WC predicts that LiSr2AsO (P4/mmm) (remark: doubtful: it includes the strain energy of another functional's geometry) has a ΔE$_f$ of -1.70 eV/atom. PET-OMAD-S (machine-learned potential) predicts that Sr4SSe3 (P4/mmm) has a ΔE$_f$ of -2.10 eV/atom. DFT (PBEsol) predicts that AgTlGeH6 (P312) has a ΔE$_f$ of 0.38 eV/atom. PBEsol+D3 predicts that orthorhombic calcium orthostannate (Pbam) has a ΔE$_f$ of -2.73 eV/atom.